Computed values

## MnCoAlSi in #216, (1 1 0) slab, 4.0 Å film
DFT (PBE) results
remark: doubtful
density of states within about 0.2 eV of the Fermi level: 1.939 states/eV per atom

## MoB2, (11-20) film, about 11 Å thick, with W for the outermost Mo
r2SCAN meta-GGA results
density of states within about 0.2 eV of the Fermi level: 0.447 states/eV per atom

## VP, film, in (10$\bar{1}$0) orientation,, about 8 Å thick
DFT (PBEsol) results
density of states within about 0.2 eV of the Fermi level: 0.907 states/eV per atom

## LaCo2B2 in I4/mmm, (100) surface, 5.3 Å film
vdW-DF2 results
density of states within about 0.2 eV of the Fermi level: 0.685 states/eV per atom